Calculations on Mg3Ag7Hg2 (P4/mmm) with derived from r2SCAN and from the RPA on the volume (on r2SCAN's orbitals) yield a shrinkage by the RPA of 1.0 %. Calculations on Ag$_{3}$PS$_{4}$ (Pmn2$_{1}$, No. 31) with derived from r2SCAN and from the RPA on the volume (on r2SCAN's orbitals) yield a shrinkage by the RPA of 1.4 %. With derived from r2SCAN and from the RPA on the volume (on r2SCAN's orbitals), we obtain for the calcium silver zinc phosphide Ca$_{3}$Ag$_{2}$Zn$_{2}$P$_{4}$ (P-3m1, No. 164) a shrinkage by the RPA of -0.2 %. With derived from r2SCAN and from the RPA on the volume (on r2SCAN's orbitals), we obtain for monoclinic Sr$_{2}$ScSbO$_{6}$ a shrinkage by the RPA of 0.7 %. With derived from r2SCAN and from the RPA on the volume (on r2SCAN's orbitals), we obtain for SrSbF$_{5}$ (Pbcm, No. 57) a shrinkage by the RPA of 1.1 %. With derived from r2SCAN and from the RPA on the volume (on r2SCAN's orbitals), we obtain for ordered Mg$_{0.5}$Hg$_{0.5}$Te (R3m, No. 160) a shrinkage by the RPA of 1.8 %. Calculations on the strontium silver antimonide SrAg$_{3}$Sb$_{2}$ (C2/m, No. 12) with derived from r2SCAN and from the RPA on the volume (on r2SCAN's orbitals) yield a shrinkage by the RPA of 3.1 %. Calculations on famatinite Cu3SbS4 (I-42m) with derived from r2SCAN and from the RPA on the volume (on r2SCAN's orbitals) yield a shrinkage by the RPA of 0.6 %. With derived from r2SCAN and from the RPA on the volume (on r2SCAN's orbitals), we obtain for SrAg6Ge2 (P4/mmm) a shrinkage by the RPA of 1.6 %. Calculations on AgSn2Te3 (Immm) with derived from r2SCAN and from the RPA on the volume (on r2SCAN's orbitals) yield a shrinkage by the RPA of 2.6 %. With derived from r2SCAN and from the RPA on the volume (on r2SCAN's orbitals), we obtain for Cu$_{2}$MgGeTe$_{4}$ (I-42m, No. 121) a shrinkage by the RPA of 0.2 %. With derived from r2SCAN and from the RPA on the volume (on r2SCAN's orbitals), we obtain for the potassium silver iodide K$_{5}$AgI$_{4}$ (I4/m, No. 87) a shrinkage by the RPA of 3.1 %. With derived from r2SCAN and from the RPA on the volume (on r2SCAN's orbitals), we obtain for Sc$_{2}$GeTe$_{4}$ (C2/m, No. 12) a shrinkage by the RPA of 2.6 %.